First-principles data

formula; space group; case; theory; shortest H-Cu interatomic distance [Å]
copper (Cu); Fm-3m, cubic; Ag_Cu + H_i defect complex, cell with 108 lattice sites, defect–defect distance 4.00 Å, 1 bridging host atom, H 6-fold coordinated to Cu; r2SCAN; 1.80